DFT-r2SCAN run on Mg2CuGa [Cmcm] finished: absorption of a small sphere in water (400 to 700 nm) = 11 μm²/μm³, absorption of a small sphere in water (700 to 1350 nm) = 3.0 μm²/μm³
DFT-r2SCAN run on Zr2Rh4Pd2B [I4/mmm] (remark: metallic, and in good metals electrons carry most of the heat) finished: bulk over shear modulus = 2.53, longitudinal sound speed = 5.69 km/s, transverse sound speed = 2.89 km/s, mean sound speed = 3.24 km/s, Debye temperature = 395 K, minimum lattice thermal conductivity = 1.1 W/(m K)
DFT-r2SCAN run on PuGa6 [P4/nbm] finished: mean Bader basin volume (Pu) = 22.6 Å³, mean Bader basin volume (Ga) = 18.8 Å³
DFT-HSE06 run on Sr2ScReO6 [P21/c] finished: sizes of the largest moments within atomic spheres (Re) = 0.90 μB